## amorphous SiO2 with 4.1 OH per nm², reaction O-H* + HfCl4 → O-HfCl3* + HCl at a full inhibitor layer of (dimethylamino)dimethyl(octyl)silane (bound by SiMe2(nOct)(NMe2) + H* → SiC10H23* + C2H7N; 2.8 per nm²), 1.45 nm² cell, gas at 10 Pa
transition-state theory on r2SCAN+rVV10 results
remark: not checked against measurements; one patch of a glass that a learned potential made; the slab has a lower form; with estimated vibrations
log10 of the net turnover frequency in s⁻¹ at 150 °C, neglecting competing reactions: -18.3
log10 of the net turnover frequency in s⁻¹ at 250 °C, neglecting competing reactions: -15.0
log10 of the net turnover frequency in s⁻¹ at 350 °C, neglecting competing reactions: -12.8

## clean Cu(111) surface, reaction Ta(NtBu)(NMe2)3 → Ta(NtBu)(NMe2)2* + NMe2* (Ta(NtBu)(NMe2)3 = (tert-butylimido)tris(dimethylamido)tantalum) at a full inhibitor layer of butanethiol (bound by BuSH → C4H9S* + ½ H2; 6.1 per nm²), less one molecule per cell,, lateral cell area 1.48 nm², under 10 Pa of gas
transition-state theory on optB88-vdW//r2SCAN+rVV10 results
remark: not checked against measurements; a product has no bond to the surface, and might desorb; a surface atom is drawn up, over an unknown barrier; an inhibitor lifts off the surface, over an unknown barrier; an unconfirmed saddle; includes a rearrangement of the surface; the inhibitors move aside, over an unknown barrier; the product can fall back, so it assumes a further step that takes 1 s; with estimated vibrations
log10 of the net turnover frequency in s⁻¹ at 150 °C, neglecting competing reactions: -24.5
log10 of the net turnover frequency in s⁻¹ at 250 °C, neglecting competing reactions: -22.9
log10 of the net turnover frequency in s⁻¹ at 350 °C, neglecting competing reactions: -21.8

## bare CoSi2(111), ending in a Si-Co-Si trilayer, reaction HfCl4 → HfCl3* + Cl* at a full inhibitor layer of aniline (bound by aniline → C6H6N* + H*; 3.6 per nm²), 1.10 nm² cell, gas at 10 Pa
transition-state theory on optB88-vdW//r2SCAN+rVV10 results
remark: not checked against measurements; from a constrained structure, not a true saddle; the top may be a constrained point on the way into the layer; with estimated vibrations
Arrhenius activation energy for reaction from the adsorbed state (250 °C): 1.37 eV
base-10 logarithm of the unimolecular rate constant from the adsorbed state in s⁻¹ at 250 °C: -0.1
base-10 logarithm of the reverse rate coefficient in s⁻¹ at 250 °C: 6.9
log₁₀ of the forward reaction rate per surface site (s⁻¹) at 250 °C, back reaction ignored: -6.9

## bare TiN(100) surface, reaction Mo(CO)6 → Mo(CO)5* + CO* at a full inhibitor layer of trichloro(propyl)silane (bound by Si(nPr)Cl3 → SiC3H7Cl2* + Cl*; 1.7 per nm²), less one molecule per cell,, lateral cell area 1.78 nm², under 10 Pa of gas
transition-state theory on optB88-vdW//r2SCAN+rVV10 results
remark: not checked against measurements; its electronic state is in doubt; with estimated vibrations
Arrhenius activation energy for reaction from the adsorbed state (250 °C): 0.94 eV
base-10 logarithm of the unimolecular rate constant from the adsorbed state in s⁻¹ at 250 °C: 4.0
base-10 logarithm of the reverse rate coefficient in s⁻¹ at 250 °C: 11.3
log₁₀ of the forward reaction rate per surface site (s⁻¹) at 250 °C, back reaction ignored: 2.2

## surface-hydroxylated (-111)-oriented monoclinic HfO2 carrying 2.3 terminally bound and 2.3 bridged OH per nm², RuO4 adsorbed, simulation cell cross-section 1.31 nm²
rev-vdW-DF2//r2SCAN+rVV10 results
remark: not checked against measurements
molecular ΔE_ads (negative for binding): -1.07 eV

## a-Si3N4 with 4.3 NH2/nm² and 4.3 NH/nm², reaction Mo(CO)6 → Mo(CO)5* + CO at a full inhibitor layer of octylphosphonic acid (bound by OctPO3H2 + NH2* → PC8H18O3* + NH3; 4.3 per nm²), less one molecule per cell,, lateral cell area 1.16 nm², under 10 Pa of gas
transition-state theory on HSE06-D3(BJ)//r2SCAN+rVV10 results
remark: not checked against measurements; a structure isn't fully relaxed; from a constrained structure, not a true saddle; its edge-sharing tetrahedra may be unusually reactive; one patch of a glass that a learned potential made; the reference layer relaxed to a lower form; the slab has a lower form; with estimated vibrations
base-10 logarithm of the unimolecular rate constant from the adsorbed state in s⁻¹ at 250 °C: -47.3

## a-Al2O3 (7.2 OH/nm²), reaction [C2H5O]* + Mo(NtBu)2(NMe2)2 → NMe2* + [C2H5O]Mo(NtBu)2(NMe2) (Mo(NtBu)2(NMe2)2 = bis(tert-butylimido)bis(dimethylamido)molybdenum) at a full inhibitor layer of ethanol (bound by EtOH + OH* → C2H5O* + H2O; 5.4 per nm²), less one molecule per cell,, lateral cell area 1.11 nm², under 10 Pa of gas
transition-state theory on ωB97M-V//r2SCAN+rVV10 results
remark: not checked against measurements; crowded by its periodic images; from a constrained structure, not a true saddle; in the adsorbed product the ligand only bridges to the surface; one patch of a glass that a learned potential made; the constraint may raise the top; the slab has a lower form; with estimated vibrations
log10 of the net turnover frequency in s⁻¹ at 150 °C, neglecting competing reactions: -13.9
log10 of the net turnover frequency in s⁻¹ at 250 °C, neglecting competing reactions: -12.3
log10 of the net turnover frequency in s⁻¹ at 350 °C, neglecting competing reactions: -11.2

## bare Ru(0001), reaction HfCl4 → HfCl3* + Cl* at a full inhibitor layer of p-toluidine (bound by toluidine → C7H8N* + ½ H2; 1.9 per nm²), 1.57 nm² cell
rev-vdW-DF2//r2SCAN+rVV10 results
remark: not checked against measurements; an unconfirmed saddle; the inhibitors move aside, over an unknown barrier; the top may be a constrained point on the way into the layer
saddle-point energy relative to the isolated reactants: -0.82 eV
activation barrier from the adsorbed state: 0.06 eV
inhibitor-induced shift in transition-state energy (inhibited minus uninhibited surface, each at its best site): 1.51 eV

## Cu2O(100) with 5.6 μ-OH per square nanometre (modelling native copper oxide) carrying the O-WCl4* from O-H* + WCl5 → O-WCl4* + HCl, H2 adsorbed, simulation cell cross-section 1.43 nm²
rev-vdW-DF2//r2SCAN+rVV10 results
remark: not checked against measurements
molecular ΔE_ads (negative for binding): 0.09 eV

## clean W(110) surface, reaction C7H18NSi* → CH2* + C6H16NSi* at a full inhibitor layer of (diethylamino)trimethylsilane (bound by SiMe3(NEt2) → SiC7H18N* + ½ H2; 2.0 per nm²), simulation cell cross-section 1.48 nm²
optB88-vdW//r2SCAN+rVV10 results
remark: r2SCAN+rVV10 missed its lab check on layers' densities and losses
activation barrier: 0.08 eV

## unpassivated, adsorbate-free p(2x2) Si0.5Ge0.5(100) with buckled surface dimers, reaction Si3H8 → SiH2(SiH3)* + SiH3*, simulation cell cross-section 1.22 nm²
optB88-vdW//r2SCAN+rVV10 results
remark: r2SCAN+rVV10 missed its lab check on barriers; a higher saddle may lie on the way; a lower path may exist; an unconfirmed saddle; one random arrangement of the alloy
activation barrier from the adsorbed state: 0.43 eV
saddle-point energy relative to the isolated reactants: -0.41 eV

## amorphous WO3, OH coverage 4.1 nm⁻² (native WOx model), H2O adsorbed on a full inhibitor layer of 3-hexyne (bound by hexyne + H* → C6H11*; 2.7 per nm²), lateral cell area 1.46 nm², under 10 Pa of gas
transition-state theory on optB88-vdW//r2SCAN+rVV10 results
remark: r2SCAN+rVV10 missed its lab check on layers' densities and losses; one patch of a glass that a learned potential made
common logarithm of the fraction of sites occupied by the intact molecule at equilibrium at 250 °C, disregarding reactions: -7.3

## AlN(0001) with 0.75 ML NH2 and 0.25 ML NH3 on the surface Al atoms, after the reaction N-H* + MoOF4 → N-MoOF3* + HF, H2 adsorbed, lateral cell area 1.00 nm², under 10 Pa of gas
transition-state theory on HSE06-D3(BJ)//r2SCAN+rVV10 results
remark: not checked against measurements; the polar slab has an unscreened field; the precursor's own reaction is doubtful; the reference surface relaxed to a lower form
common logarithm of the fraction of sites occupied by the intact molecule at equilibrium at 250 °C, disregarding reactions: -7.9

## wurtzite-structure (B4) CoO(0001) with 5.7 bridging OH per nm², standing in for the native oxide of cobalt, bis(ethylcyclopentadienyl)ruthenium adsorbed on a full inhibitor layer of butylphosphonic acid (bound by BuPO3H2 → PC4H10O3* + H*; 2.8 per nm²), less one molecule per cell,, simulation cell cross-section 1.40 nm²
optB88-vdW//r2SCAN+rVV10 results
remark: not checked against measurements; this method nearly closes the oxide's gap
molecular ΔE_ads (negative for binding): -1.42 eV

## amorphous MoO3 with 4.1 OH per nm² (a model of molybdenum's native oxide), MoO2Cl2 adsorbed on a full inhibitor layer of pyridine (bound by pyridine → C5H4N* + H*; 2.0 per nm²), less one molecule per cell,, 1.46 nm² cell, gas at 10 Pa
transition-state theory on optB88-vdW//r2SCAN+rVV10 results
remark: not checked against measurements; a better pose may have been missed; its electronic state is in doubt; one patch of a glass that a learned potential made; with estimated vibrations
common logarithm of the fraction of sites occupied by the intact molecule at equilibrium at 400 °C, disregarding reactions: -5.3

## NH2- and H-passivated Si(100)-(2×1) with one of each on every dimer and the NH2 groups lined up on a single side of the row, reaction Si-H* + Ru(tmm)(CO)3 → Si-Ru(CO)3(tmm·H)* (Ru(tmm)(CO)3 = tricarbonyl(trimethylenemethane)ruthenium), lateral cell area 1.18 nm², under 10 Pa of gas
transition-state theory on ωB97M-V//r2SCAN+rVV10 results
remark: r2SCAN+rVV10 missed its lab check on sticking probabilities; from a constrained structure, not a true saddle; the product can fall back, so it assumes a further step that takes 1 s; with estimated vibrations
log10 of the net turnover frequency in s⁻¹ at 150 °C, neglecting competing reactions: -20.6
log10 of the net turnover frequency in s⁻¹ at 250 °C, neglecting competing reactions: -17.0
log10 of the net turnover frequency in s⁻¹ at 350 °C, neglecting competing reactions: -14.4
log10 of the net turnover frequency in s⁻¹ at 450 °C, neglecting competing reactions: -12.6